Calculated properties

Within HISS, La$_{4}$Bi$_{3}$Te (P2/c) (-0.5% isotropic strain within the (100) plane) is found to have a volume of 36 Å³/atom.
Within GGA-PBEsol, Pb$_{3}$HgS$_{3}$Se (R3m) is found to have a volume of 25 Å³/atom.